Crystal & Symmetry & Case & Functional & Remark & Result \\
\hline
TaPd2 & #63 & - & SOGGA & - & heat of formation -0.46 eV atom⁻¹ \\
Gd2B & R-3m & - & PBEsol+U & - & atomic volume 24.6 Å³ per atom \\
LiRhAl2 & #225 & - & r2SCAN & - & λe-ph 0.408; electron mean free path λ (300 K) 10.39 nm \\
Ti3RuAl2N2 & P3m1 & - & PET-MAD-S 1.6 (machine-learned potential) & - & heat of formation -0.96 eV atom⁻¹ \\
Nb4CN & #12 & - & r2SCAN & - & intrinsic resistivity at 300 K 21.2 μΩ·cm \\
InGa3Te3S & #156 & under 0.5 GPa pressure & HSE06+D3 & - & atomic volume 29.2 Å³ per atom \\
MgV2Cl6 & C2/m & - & PET-OMat-S+D3(BJ) (machine-learned potential) & not the ground state & bulk modulus B 27 GPa \\
Hf2N2S & #164 & under 2 GPa pressure & HSE06 & - & calculated bandgap energy 1.82 eV \\
In4P3As & Pmm2 & - & HSE06 & - & calculated lowest direct bandgap 1.107 eV \\
RuCoNiAl3 & #156 & - & LDA & - & atomic volume 11.8 Å³ per atom \\
MgLaAuP2 & P3m1 & - & mBJ & - & CBM effective mass 0.59 m_e \\
HfAlS & P4/nmm & on the lattice of HfGaS & HSE06 & - & calculated bandgap energy 0.00 eV \\
Cu2InGaO4 & #187 & - & MS0 & doubtful: it includes the strain energy of another functional's geometry & heat of formation -1.27 eV atom⁻¹ \\
W8Pd & I4/mmm & - & r2SCAN & - & atomic volume 15.9 Å³ per atom \\
Ir3Si2 & #164 & - & LDA & - & atomic volume 13.9 Å³ per atom \\
ordered Sr0.5Ba0.5Br & #166 & - & PBEsol & without LO-TO splitting & highest optical phonon frequency at Γ 128 1/cm \\